Q: What does HSE06 ΔSCF on r2SCAN+rVV10 geometries give for a surface As atom (bonded to 2 Ga and In, and to Cl of the adsorbate; 0.6 Å below the adsorbate-free surface's top heavy atom) beside reacted Cl2 (split into Cl (on In) and Cl (on As)) on bare In0.5Ga0.5As(110) (coverage 0.69 per nm²) (remark: its lab check passed, but had no case like this; the alloy is an ordered stand-in; other products may be lower)?
A: The arsenic 3d5/2 core-electron binding energy shift (ΔCEBE) from the same level in the substrate is 1.27 eV.

Task: estimate the HSE06 ΔSCF on r2SCAN+rVV10 geometries result for a surface As atom (bonded to 3 Ga, and to Zr of the adsorbate; 0.2 Å below the adsorbate-free surface's top heavy atom; one of 2 alike) beside intact adsorbed ZrCl4 on clean (110) surface of GaAs (coverage 0.74 per nm²) (remark: its lab check passed, but had no case like this).
Answer: arsenic 3d5/2 core-electron binding energy shift (ΔCEBE) from the same level in the substrate -0.09 eV